Computed values

Compound & System & Method & Remark & Transition-state interatomic distance of the In–Ge bond made in the reaction [angstrom] & Transition-state interatomic distance of the Cl–Ge bond made in the reaction [angstrom] & d(In–Cl) at the TS (bond cleaved) [angstrom] & Lower-bound estimate of the transition structure's imaginary frequency [1/cm] \\
\hline
clean Ge(111)-2×2 with adatoms & reaction InCl3(g) → InCl2* + Cl* (dissociative adsorption; InCl2 goes to the Ge rest atom and Cl to the Ge adatom) at an adatom and the nearest rest atom (bare Ge and bare Ge), 1.66 nm² cell & r2SCAN+rVV10 & the saddle may be that of another motion & 2.59 & 2.21 & 4.09 & 30 \\